formula, system, method, remark, dissociation energy at 0 K [eV]
the gas-phase dissociation GeH2(OH)⁻ → GeH(OH) + H⁻, -, ωB97M-V//ωB97X-D3(BJ), not checked against measurements, 2.68
the gas-phase dissociation CoCl2(PMe3)⁻ → CoCl2⁻ + PMe3, -, ωB97M-V//ωB97X-D3(BJ), not checked against measurements, 0.51
gas-phase dissociation ZnEt(NH2)⁺ → ZnEt + NH2⁺, -, ωB97M-V//ωB97X-D3(BJ), not checked against measurements, 6.08
loss of neutral NH2 from Ga(NH2)3⁻ to form Ga(NH2)2⁻ in the gas phase, -, ωB97M-V//ωB97X-D3(BJ), not checked against measurements; the ion is at best metastable, 2.07
gas-phase dissociation SiMe3(Me-amd)⁺ → SiMe2(Me-amd) + CH3⁺, "Me-amd: N,N'-dimethylacetamidinato", ωB97M-V//ωB97X-D3(BJ), not checked against measurements, 5.90
the gas-phase dissociation Ir(MeCp)⁻ → Ir⁻ + MeCp, -, ωB97M-V//ωB97X-D3(BJ), not checked against measurements, 2.50
the gas-phase dissociation RuH2(PF3)4⁺ → RuH2(PF3)3⁺ (rearranged) + PF3, -, ωB97M-V//ωB97X-D3(BJ), not checked against measurements, 0.91
TiI3⁺ formation from gaseous TiI4⁺ by neutral loss of I, -, ωB97M-V//ωB97X-D3(BJ), "not checked against measurements; includes a large, rough spin-orbit shift", 1.46
the gas-phase dissociation GeEt⁺ → Ge⁺ + C2H5, -, ωB97M-V//ωB97X-D3(BJ), not checked against measurements, 3.33
gas-phase unimolecular decomposition of the GaCl2(OSiH3) cation to GaCl(OSiH3) + Cl⁺, -, ωB97M-V//ωB97X-D3(BJ), not checked against measurements, 6.81
ReO⁻ → O⁻ + Re (gas phase), -, ωB97M-V//ωB97X-D3(BJ), not checked against measurements, 5.18
CF3CFBr⁺ formation from gaseous C2F5Br⁺ by neutral loss of F, parent molecule: bromopentafluoroethane, ωB97M-V//ωB97X-D3(BJ), not checked against measurements, 2.49